SevenNet-0 (machine-learned potential) run on monoclinic TiPbGe2O7 [C2, No. 5] finished: GH = 46.11 GPa, polycrystalline Young's modulus (Hill) = 120.5 GPa, Poisson's ratio from the Hill-averaged bulk and shear moduli = 0.307, polycrystalline longitudinal sound velocity = 5.354 km s⁻¹, polycrystalline shear wave velocity = 2.825 km s⁻¹, elastic Debye temperature θD = 396.0 K
MACE-MPA-0 (machine-learned potential) run on orthorhombic Mo2WTiSi2Ge6 [Imm2, No. 44] finished: GH = 117.9 GPa, polycrystalline Young's modulus (Hill) = 282.9 GPa, Poisson's ratio from the Hill-averaged bulk and shear moduli = 0.200, polycrystalline longitudinal sound velocity = 6.106 km s⁻¹, polycrystalline shear wave velocity = 3.740 km s⁻¹, elastic Debye temperature θD = 498.1 K
PBEsol run on trigonal Be3HgS3Te [P3m1, No. 156] finished: GH = 37.06 GPa, polycrystalline Young's modulus (Hill) = 94.81 GPa, single-crystal elastic constant C11 = 113.9 GPa, single-crystal elastic constant C12 = 43.64 GPa, single-crystal elastic constant C13 = 41.00 GPa
MACE-MPA-0 (machine-learned potential) run on tetragonal GaZn3Au4Ba2 [P-4m2, No. 115] finished: GH = 16.23 GPa, polycrystalline Young's modulus (Hill) = 44.02 GPa, single-crystal elastic constant C11 = 82.87 GPa, single-crystal elastic constant C12 = 22.39 GPa, single-crystal elastic constant C13 = 45.25 GPa, single-crystal elastic constant C33 = 67.78 GPa
SevenNet-l3i5 (machine-learned potential) run on cubic InPd2Zr [Fm-3m, No. 225] finished: GH = 26.85 GPa, polycrystalline Young's modulus (Hill) = 75.81 GPa, single-crystal elastic constant C11 = 159.3 GPa, single-crystal elastic constant C12 = 135.7 GPa, single-crystal elastic constant C44 = 46.15 GPa, Poisson's ratio from the Hill-averaged bulk and shear moduli = 0.412
rev-vdW-DF2 run on AlSI [P21/m] finished: GH = 9.91 GPa, polycrystalline Young's modulus (Hill) = 24.33 GPa, Poisson's ratio from the Hill-averaged bulk and shear moduli = 0.227
PET-OMat-S (machine-learned potential) run on tetragonal PtCoSi4 [P4/mmm, No. 123] finished: GH = 46.72 GPa, polycrystalline Young's modulus (Hill) = 127.0 GPa, single-crystal elastic constant C11 = 234.9 GPa, single-crystal elastic constant C12 = 82.65 GPa, single-crystal elastic constant C13 = 129.9 GPa, single-crystal elastic constant C33 = 203.7 GPa
PET-OMat-S (machine-learned potential) run on MgCoCu2B [P4/mmm] finished: GH = 53.76 GPa, polycrystalline Young's modulus (Hill) = 141.9 GPa, single-crystal elastic constant C11 = 275.4 GPa, single-crystal elastic constant C12 = 54.40 GPa, single-crystal elastic constant C13 = 54.54 GPa, single-crystal elastic constant C33 = 301.4 GPa
PET-MAD-S 1.6 (machine-learned potential) run on rhombohedral Al2In3As5 [R-3m, No. 166] finished: GH = 34.03 GPa, polycrystalline Young's modulus (Hill) = 88.10 GPa, single-crystal elastic constant C11 = 118.1 GPa, single-crystal elastic constant C12 = 43.82 GPa, single-crystal elastic constant C13 = 51.24 GPa, single-crystal elastic constant C33 = 113.8 GPa
SevenNet-0 (machine-learned potential) run on MnFe3Ni3 [R3m] finished: GH = 45.66 GPa, polycrystalline Young's modulus (Hill) = 129.5 GPa, single-crystal elastic constant C11 = 375.9 GPa, single-crystal elastic constant C12 = 201.6 GPa, single-crystal elastic constant C13 = 181.3 GPa, single-crystal elastic constant C33 = 498.3 GPa
PET-OMat-S (machine-learned potential) run on cubic FeMnSi2 [Fm-3m, No. 225] finished: GH = 93.22 GPa, polycrystalline Young's modulus (Hill) = 245.4 GPa, single-crystal elastic constant C11 = 332.5 GPa, single-crystal elastic constant C12 = 167.2 GPa, single-crystal elastic constant C44 = 101.0 GPa, Poisson's ratio from the Hill-averaged bulk and shear moduli = 0.316
MACE-MPA-0 (machine-learned potential) run on trigonal LuGeTeO6 [P312, No. 149] finished: GH = 66.47 GPa, polycrystalline Young's modulus (Hill) = 171.8 GPa, single-crystal elastic constant C11 = 250.0 GPa, single-crystal elastic constant C12 = 115.1 GPa, single-crystal elastic constant C13 = 94.72 GPa, single-crystal elastic constant C33 = 166.4 GPa
PET-OMAD-S (machine-learned potential) run on Ga4P3Bi [I-42m] finished: GH = 37.33 GPa, polycrystalline Young's modulus (Hill) = 94.42 GPa, single-crystal elastic constant C11 = 101.9 GPa, single-crystal elastic constant C12 = 49.42 GPa, single-crystal elastic constant C13 = 50.22 GPa, single-crystal elastic constant C33 = 98.33 GPa
PET-MAD-S 1.6 (machine-learned potential) run on trigonal Hg2MgSTe2 [P3m1, No. 156] finished: GH = 14.19 GPa, polycrystalline Young's modulus (Hill) = 38.41 GPa, single-crystal elastic constant C11 = 65.30 GPa, single-crystal elastic constant C12 = 33.08 GPa, single-crystal elastic constant C13 = 29.82 GPa, single-crystal elastic constant C33 = 76.04 GPa
PET-OMAD-S (machine-learned potential) run on tetragonal SnPd5P [P4/mmm, No. 123] finished: GH = 52.23 GPa, polycrystalline Young's modulus (Hill) = 142.1 GPa, single-crystal elastic constant C11 = 226.8 GPa, single-crystal elastic constant C12 = 160.9 GPa, single-crystal elastic constant C13 = 129.0 GPa, single-crystal elastic constant C33 = 240.8 GPa
SevenNet-0 (machine-learned potential) run on Y3Ru4Sb [R-3m] finished: GH = 32.57 GPa, polycrystalline Young's modulus (Hill) = 90.24 GPa, single-crystal elastic constant C11 = 177.8 GPa, single-crystal elastic constant C12 = 116.4 GPa, single-crystal elastic constant C13 = 105.4 GPa, single-crystal elastic constant C33 = 172.2 GPa
PET-OMat-S (machine-learned potential) run on monoclinic MgAg2GeSe3Te [Cm, No. 8] finished: GH = 13.43 GPa, polycrystalline Young's modulus (Hill) = 36.44 GPa, Poisson's ratio from the Hill-averaged bulk and shear moduli = 0.357, polycrystalline longitudinal sound velocity = 3.475 km s⁻¹, polycrystalline shear wave velocity = 1.639 km s⁻¹, elastic Debye temperature θD = 180.6 K
PBEsol run on trigonal Be4Hg2Se3Te3 [P3m1, No. 156] finished: GH = 25.97 GPa, polycrystalline Young's modulus (Hill) = 67.59 GPa, single-crystal elastic constant C11 = 86.78 GPa, single-crystal elastic constant C12 = 35.32 GPa, single-crystal elastic constant C13 = 37.00 GPa, single-crystal elastic constant C33 = 125.8 GPa
PET-OMat-S (machine-learned potential) run on orthorhombic Ni5PdPt [Imm2, No. 44] finished: GH = 73.01 GPa, polycrystalline Young's modulus (Hill) = 195.1 GPa, Poisson's ratio from the Hill-averaged bulk and shear moduli = 0.336, polycrystalline longitudinal sound velocity = 5.066 km s⁻¹, polycrystalline shear wave velocity = 2.519 km s⁻¹, elastic Debye temperature θD = 364.9 K
r2SCAN+D3(BJ) run on trigonal GeGaBiSe [P3m1, No. 156] finished: GH = 17.91 GPa, polycrystalline Young's modulus (Hill) = 45.16 GPa, single-crystal elastic constant C11 = 85.27 GPa, single-crystal elastic constant C12 = 23.30 GPa, single-crystal elastic constant C13 = 18.30 GPa
MACE-MPA-0 (machine-learned potential) run on tetragonal InNiZrLi [P4_222, No. 93] finished: GH = 37.43 GPa, polycrystalline Young's modulus (Hill) = 96.64 GPa, highest Γ-point phonon frequency of the simulation cell = 382.0 cm^-1, relative energy vs. F-43m ordering = 196.3 meV atom⁻¹, Poisson's ratio from the Hill-averaged bulk and shear moduli = 0.291, polycrystalline longitudinal sound velocity = 4.360 km s⁻¹
MACE-MPA-0 (machine-learned potential) run on orthorhombic GaPtLaSi [Cmcm, No. 63] finished: GH = 41.03 GPa, polycrystalline Young's modulus (Hill) = 107.3 GPa, Poisson's ratio from the Hill-averaged bulk and shear moduli = 0.308, polycrystalline longitudinal sound velocity = 4.151 km s⁻¹, polycrystalline shear wave velocity = 2.187 km s⁻¹, elastic Debye temperature θD = 264.3 K
PET-OMat-S (machine-learned potential) run on orthorhombic ZnMg2As2 [Ibam, No. 72] finished: GH = 26.57 GPa, polycrystalline Young's modulus (Hill) = 68.87 GPa, Poisson's ratio from the Hill-averaged bulk and shear moduli = 0.296, polycrystalline longitudinal sound velocity = 4.597 km s⁻¹, polycrystalline shear wave velocity = 2.475 km s⁻¹, elastic Debye temperature θD = 302.1 K
PET-OMat-S (machine-learned potential) run on RbInS2 [R-3m], on the lattice of RbRhS2 finished: GH = 36.23 GPa, polycrystalline Young's modulus (Hill) = 96.90 GPa, single-crystal elastic constant C11 = 143.3 GPa, single-crystal elastic constant C12 = 68.05 GPa, single-crystal elastic constant C13 = 80.90 GPa, single-crystal elastic constant C33 = 148.8 GPa